We ran r2SCAN on near-interface Al vacancy in Al2O3/Al0.25Ga0.75N(0001) (0.8-Å depth in Al0.25Ga0.75N relative to interface 1, (0001) (Ga-polar) Al0.25Ga0.75N face adjoining Al2O3, bonded to 3 N plus 1 O atoms) (remark: one site in one model; includes a wider rearrangement of the stack; not converged with the cell's size; the same calculation in HSE06 missed its lab check) and found that its (+2/+1) charge transition level above the VBM of Al0.25Ga0.75N is 1.13 eV and its (+1/-1) charge transition level above the VBM of Al0.25Ga0.75N is 1.13 eV.